First-principles data

Task: estimate the PBE result for As3 Ga5 P2(11-20) surface [R3m] (t_film = 8.0 Å).
Answer: ionization potential 5.1 eV

Task: estimate the r2SCAN result for Al1 Ga2 In2 P5(010) surface [Cm] (t_film = 6.0 Å).
Answer: ionization potential 5.6 eV

Task: estimate the PBE+D3(BJ) result for a 2D sheet of Ga1 In1 Se2 [P3m1] (N = 3 layers) (remark: doubtful).
Answer: ionization potential 5.3 eV

Q: What does LDA give for a 2D sheet of Bi2 Ge1 S2 Te2 (remark: doubtful)?
A: The ionization potential is 5.5 eV.

Q: What does HSE06@PBE give for Ge2 Se1 Sn1 Te2(010) surface [Cm] (t_film = 4.2 Å)?
A: The ionization potential is 4.9 eV.

Q: What does r2SCAN give for a 2D sheet of Ga1 In1 Se1 Te1 [P3m1] (N = 2 layers) (remark: doubtful)?
A: The ionization potential is 5.5 eV.

Task: estimate the SCAN result for the (0001) surface of beta-Si3N4 [P63/m] (5.9 Å film).
Answer: ionization potential 6.4 eV

Q: What does SCAN give for a 2D sheet of Bi1 Ge1 Sb1 Te4 (remark: doubtful)?
A: The ionization potential is 4.7 eV.

Q: What does PBEsol give for a (001) film of LiBr (about 14 Å thick, with Cu for the outermost Li)?
A: The ionization potential is 4.9 eV.

Task: estimate the LDA result for the (100) surface of YAgTe2 [P-421m] (13.8 Å film).
Answer: ionization potential 5.4 eV

Task: estimate the PBE result for ilmenite-type magnesium metastannate(0001) surface (t_film = 19.0 Å).
Answer: ionization potential 6.1 eV

Task: estimate the r2SCAN result for NaCl-type strontium oxide(110) surface (t_film = 7.2 Å).
Answer: ionization potential 3.3 eV

Q: What does rev-vdW-DF2 give for Ge1 Sn1 Te2(010) surface [Cm] (t_film = 8.6 Å)?
A: The ionization potential is 4.6 eV.

Q: What does LDA give for Cl1 Mg2 P1(11-20) surface [P-6m2] (t_film = 6.7 Å)?
A: The ionization potential is 5.1 eV.

Q: What does PBE give for a 2D sheet of lead selenide?
A: The ionization potential is 4.5 eV.

Task: estimate the LDA result for Ag3 Cs1 S2(100) surface [C2/m] (t_film = 7.3 Å).
Answer: ionization potential 4.3 eV